DFT results

## Al2O3 (amorphous) contacted on both sides by TiN(001), Al atom (bonded to 5 O at 1.94 to 2.08 Å and 1 N at 2.04 Å; 2.3 Å into the amorphous Al2O3 from the electrode's outer plane) in a stack
r2SCAN ΔSCF results
remark: atoms' shifts narrowly missed their lab check; one small model of the interface; the stack has a lower, rebuilt form; the shift's zero is unsure by a few tenths of an eV; the frozen core made Al's shifts 12% off in test molecules
Al 2p core-level shift with respect to the mean binding energy in a-Al2O3 3–5.5 Å from the metal: 0.03 eV